ZnBeSe2 (#8) by r2SCAN => elastic constant (C44) 47.8 GPa, elastic constant (C55) 42.5 GPa, elastic constant (C66) 31.8 GPa, elastic constant (C15) 4.0 GPa, elastic constant (C25) 9.6 GPa, elastic constant (C35) -14.4 GPa
SrCaTeSe (#160) by r2SCAN+rVV10 and r2SCAN => elastic constant (C11) 79.2 GPa, elastic constant (C12) 22.7 GPa, elastic constant (C13) 29.6 GPa, elastic constant (C33) 73.5 GPa, elastic constant (C44) 36.7 GPa, elastic constant (C14) 9.8 GPa
Ca4MgNi3Si8O24 (#5) by r2SCAN+U and HSE06 => elastic constant (C44) 76.6 GPa, elastic constant (C55) 55.9 GPa, elastic constant (C66) 75.2 GPa, elastic constant (C15) 20.9 GPa, elastic constant (C25) 12.8 GPa, elastic constant (C35) 23.7 GPa